Computed values

VNO2F6 in C2/m
functional: BEEF-vdW
formation energy: -1.90 eV/atom

Mo$_{3}$Ru$_{3}$Ga$_{2}$ in R3m, no. 160, biaxial ε$_{∥}$ = +3%, (0001) plane
functional: PET-MAD-S 1.6 (machine-learned potential)
volume: 15.0 Å³/atom